Simulation summary

a calculation of effective masses (r²SCAN on HSE06's structure, without spin-orbit coupling) run on monoclinic CdLi5O3 (P2/m, #10) finished: average effective mass of holes = 0.64 mₑ, electron density-of-states effective mass = 1.87 mₑ, electron effective mass in the lightest direction = 0.53 mₑ, energy separation to the next conduction band at the CBM = 1.42 eV, valence-band DOS effective mass = 1.63 mₑ, lowest hole effective mass in any crystal direction = 0.23 mₑ
r²SCAN+rVV10 run on orthorhombic AuLiNa2Te2 (Ibam, #72) finished: mean refractive index change per unit pressure = 28.72 10⁻³ per GPa, maximum stress-optic constant C = 64.8 per TPa, highest AO figure of merit for longitudinal acoustic waves = 86.38 10⁻¹⁵ s³/kg, Brillouin figure (n⁷p²/ρv)_max = 1285.9 10⁻⁹ m² s/kg
r²SCAN, of the electrons alone, at long wavelengths run on tetragonal ReVO6 (I4, #79) finished: optical refractive index = 2.872, n_max − n_min = 1.242
DFT (r2SCAN) run on orthorhombic AlLa3S6 (Pnn2, #34) finished: maximum longitudinal piezoelectric stress coefficient = 1.42 C m⁻², highest longitudinal piezoelectric charge constant = 35.5 pC/N, maximum longitudinal piezoelectric voltage coefficient = 151.0 mV m/N, highest piezoelectric charge constant in shear = 42.1 pC/N, piezoelectric d coefficient for hydrostatic loading = 25.9 pC/N, largest squared coupling factor of the longitudinal thickness mode = 14.9 %
r²SCAN+rVV10 run on monoclinic SnP (P2/m, #10) finished: formation energy = 0.0 eV atom⁻¹
r²SCAN+D4 run on La2ThO4I2 (I4/mmm) finished: V/N = 22 Å3/atom
DFT (r2SCAN) run on rhombohedral USrO4 (R-3m, #166) finished: volumetric mass density = 7.86 g/cm3, energy relative to the most stable decomposition products = -64 meV/atom, cohesion energy = 6.55 eV atom⁻¹
DFT (r2SCAN) run on Ca2Ga2O2Se3 (P-3m1) finished: average Se 3d5/2 screening shift = 0.59 eV
r²SCAN+D4 run on monoclinic ZrGe2F6 (C2/m, #12) finished: volumetric mass density = 4.07 g/cm3, density of states at the Fermi energy = 0.012 per eV per atom
r²SCAN, Reuss's bound at 300 K run on orthorhombic Tb3Te4Br (Pnma, #62) finished: r2SCAN Reuss-averaged bulk modulus at 300 K = 39.3 GPa
DFT (r2SCAN) run on rhombohedral Be7Os2LiSi2 (R3m, #160) finished: r2SCAN square-wire resistivity ρ (w = 8 nm, T = 300 K) = 43.5 μΩ·cm
hybrid DFT (HSE06) run on rhombohedral AlSiSe3 (R-3, #148) finished: computed smallest direct band-gap energy E_g,dir = 3.06 eV
a learned potential, Reuss's bound at 300 K, on a structure that the potential relaxed and DFT didn't run on cubic Pd3Y4 (I-43d, #220) finished: bulk modulus in the Reuss approximation at 300 K computed with a machine-learned force field = 74.3 GPa
DFT (r2SCAN) run on trigonal ZnBaSbH (P3m1, #156) finished: computed Kane energy at the minimum direct band gap = 10.64 eV, computed absorption onset relative to the band gap = 0.27 eV
hybrid DFT (HSE06) run on PbCl2-type BaBrCl (Pnma) finished: computed smallest direct band-gap energy E_g,dir = 5.61 eV
DFT (LDA) run on In2Pb4Bi (R-3m) finished: volumetric mass density = 10.70 g/cm3, density of states at the Fermi energy = 0.52 per eV per atom
DFT (r2SCAN) run on Na2BeCl4 (Pc) finished: largest squared coupling factor of the longitudinal thickness mode = 20.5 %, maximum longitudinal piezoelectric stress coefficient = 0.69 C m⁻², maximum effective transverse piezoelectric coefficient e31,f = 0.75 C m⁻², largest ratio of the squared effective piezoelectric coefficient e31,f to the absolute permittivity = 5.7 GPa, piezoelectric d coefficient for hydrostatic loading = 18.3 pC/N, maximum thickness-shear electromechanical coupling coefficient k² = 36.7 %
hybrid DFT (HSE06) run on tetragonal Mg4LuO4N (I4/mmm, #139) finished: V/N = 11 Å3/atom
DFT (r2SCAN) run on CaGe(BO3)2 (R-3) finished: magnetic moment per atom = 0.0 μB/atom
r²SCAN+rVV10 run on hexagonal VInSe2 (P-6m2, #187) finished: magnetic moment per atom = 0.0 μB/atom
DFT (r2SCAN) run on CsNaRhH5 (Pma2) finished: formation energy = -0.3 eV atom⁻¹
DFT (r2SCAN) run on ullmannite (NiSbS) finished: volumetric mass density = 6.76 g/cm3, energy relative to the most stable decomposition products = -13 meV/atom, cohesion energy = 3.73 eV atom⁻¹, density of states at the Fermi energy = 0.40 per eV per atom [observed: density 6.65 g/cm³ (ullmannite, specific gravity of mineral)]
isotropic Eliashberg theory in PBEsol run on cubic ZnPtY2 (Fm-3m, #225) finished: isotropic Eliashberg T_c = 0.1 K
at 0 K, r²SCAN run on monoclinic K2VO5B (Pm, #6) finished: maximum clamped Pockels coefficient r^S = 16.53 pm/V, clamped n³r along the optimal direction = 107.3 pm/V, highest ratio of constant-strain n³r to relative permittivity along the field = 14.15 pm/V
DFT (PBEsol) run on LiSn (Pm-3m), wavelength: 800, thickness: 10 finished: minimum ħω_p over polarizations = 9.27 eV, plasma frequency anisotropy ω_p,mid/ω_p,max along the principal axes = 1, 800 nm reflectivity = 94 %, quasi-static Q_LSPR (−ε_1/ε_2) at 800 nm = 5.20, perceptual lightness L* = 97, color coordinate a* = -4
DFT (r2SCAN) run on MgCuAu2 (Fm-3m) finished: volumetric mass density = 12.65 g/cm3, energy relative to the most stable decomposition products = 23 meV/atom, cohesion energy = 3.45 eV atom⁻¹, density of states at the Fermi energy = 0.27 per eV per atom
hybrid DFT (HSE06) run on orthorhombic BiTl2Br5 (Pnma, #62) finished: computed E_gap = 2.7 eV
DFT (PBEsol) run on cubic RhTe (Pm-3m, #221) finished: formation energy = 0.0 eV atom⁻¹
r²SCAN+rVV10 run on tetragonal CaCsAs (P4/nmm, #129) finished: volumetric mass density = 3.78 g/cm3, energy relative to the most stable decomposition products = -107 meV/atom, cohesion energy = 3.10 eV atom⁻¹
DFT (r2SCAN) run on monoclinic YC (C2/m, #12) finished: computed E_gap = 0.0 eV
hybrid DFT (HSE06) run on Ba3Ta2S8 (P2/m) finished: computed E_gap = 1.4 eV
a symmetry test for polarity (on r²SCAN's structure) run on monoclinic ordered NaCd0.5Zn0.5F3 (P21/c, #14) finished: intrinsic coercive electric field E_c = 0.0 MV/cm